Calculated properties

Crystal; Symmetry; Case; Functional; Result
SrBaNI; #187; -; HSEsol; calculated direct band gap 2.456 eV
GaBP2; #156; (0001) in-plane biaxial strain of -1.5%; hybrid DFT (HSE06); "calculated direct band gap 1.316 eV; E_strained − E_unstrained 6.061 meV atom⁻¹; avg. in-plane stress (+ = tension) -4.226 GPa"
Ag4OSe; #99; -; hybrid DFT (HSE06); "calculated direct band gap 2.441 eV; reciprocal of the direction-averaged inverse hole effective mass 0.545 m_e"
GaCl2I; #12; 6 GPa; DD-RSH-CAM; calculated direct band gap 5.235 eV